Simulation summary

With HISS, we obtain for N-on-O substitutional defect near the amorphous SiO2/amorphous InGaZnO4 heterointerface (site with 1 Ga and 2 In neighbors in amorphous InGaZnO4, 1.3 Å away from interface 1) (remark: one site in one model; a metastable level in HSE06; includes a wider rearrangement of the stack; a lower state of another sort isn't counted; not converged with the cell's size; an unsure charge correction; the same calculation in HSE06 missed its lab check) a thermodynamic transition level ε(+5/+4) relative to the valence band maximum of amorphous InGaZnO4 of 2.42 eV.